Relaxed structures from a DFT study of the gas-phase reaction Ru(acac)2(CO)2 + C6H5OH → Ru(OC6H5)(acac)(CO)2 + Hacac; second reactant: a molecular model of a phenolic hydroxyl, surface modeled: an oxidised carbon mask, or a resist, Hacac: acetylacetone (enol), acac: acetylacetonate

They can include metastable forms and fragments. Learned potentials proposed many of the starting structures.

A free molecule (13 C, 12 H, 5 O and 1 Ru atoms, singlet), relaxed in ωB97X-D3(BJ):
31
pbc="F F F"
Ru -0.564 0.183 -1.054
C -1.462 2.122 2.725
H -2.453 2.511 2.446
H -1.626 1.21 3.32
H -0.934 2.866 3.335
C -0.704 1.757 1.47
O -1.292 0.897 0.74
C 0.538 2.366 1.219
H 0.878 3.105 1.944
C 1.41 2.074 0.153
C 2.737 2.79 0.067
H 2.773 3.357 -0.876
H 2.905 3.472 0.911
H 3.545 2.044 0.028
O 1.205 1.231 -0.775
C -1.215 1.612 -2.052
O -1.598 2.481 -2.686
C -2.175 -0.757 -1.289
O -3.176 -1.292 -1.397
O 0.484 -0.86 -2.507
C 0.403 -1.869 -1.668
C -0.243 -3.095 -2.021
H -0.505 -3.251 -3.07
C -0.542 -4.023 -1.05
H -1.043 -4.954 -1.333
C -0.24 -3.789 0.317
H -0.509 -4.534 1.07
C 0.421 -2.635 0.675
H 0.711 -2.466 1.717
C 0.772 -1.665 -0.301
H 1.5 -0.889 -0.058

The reactants' complex (18 C, 20 H, 7 O and 1 Ru atoms, singlet), relaxed in ωB97X-D3(BJ):
46
pbc="F F F"
Ru -1.588 0.36 -1.481
C 1.122 3.043 0.64
H 0.976 4.013 1.132
H 1.91 3.134 -0.124
H 1.477 2.308 1.379
C -0.142 2.532 -0.004
O -0.026 1.393 -0.581
C -1.309 3.298 0.059
H -1.246 4.241 0.601
C -2.557 2.988 -0.526
C -3.705 3.952 -0.347
H -4.144 4.18 -1.329
H -3.401 4.883 0.149
H -4.485 3.459 0.255
O -2.842 1.961 -1.21
C -2.401 -1.418 2.386
H -2.1 -2.365 2.852
H -2.082 -0.578 3.022
H -3.499 -1.375 2.315
C -1.811 -1.237 1.008
O -2.132 -0.144 0.437
C -0.976 -2.234 0.481
H -0.805 -3.113 1.101
C -0.245 -2.163 -0.723
C 0.73 -3.263 -1.055
H 0.593 -3.57 -2.102
H 1.753 -2.867 -0.952
H 0.619 -4.13 -0.39
O -0.3 -1.228 -1.585
C -1.053 0.946 -3.19
O -0.722 1.308 -4.219
C -2.99 -0.65 -2.207
O -3.848 -1.268 -2.635
O 2.524 0.481 -1.145
H 1.608 0.773 -0.956
C 2.893 -0.454 -0.233
C 2.132 -0.729 0.912
H 1.2 -0.186 1.083
C 2.548 -1.721 1.802
H 1.936 -1.936 2.683
C 3.722 -2.44 1.572
H 4.043 -3.216 2.272
C 4.483 -2.152 0.435
H 5.407 -2.706 0.242
C 4.077 -1.168 -0.464
H 4.657 -0.942 -1.362
